Calculated properties

AsPU (P4/nmm), (100) surface, AsPU termination above AsPU
functional: r2SCAN
E_surf: 1.4 J/m2